DFT results

formula & system & functional & remark & solute-to-nearest-Rh distance for the Ni solute [Å] & net atomic charge of the Ni solute (Bader) [e] & magnetic moment of the Ni solute (Hirshfeld) [Bohr magnetons] & atomic volume of the Ni solute (Voronoi) [Å3] \\
\hline
Ni dopant at the coincident-lattice interphase boundary between Rh(111) and body-centred cubic Ta(110) & most stable site, one solute atom per 0.75 nm², matched at 6:5 surface cells, rotated by 19.5°, Ta strained by -0.4% and -2.4% & r2SCAN & an idealized interface, with no sites tried inside the Ta & 2.62 & 0.25 & 0.82 & 13.5 \\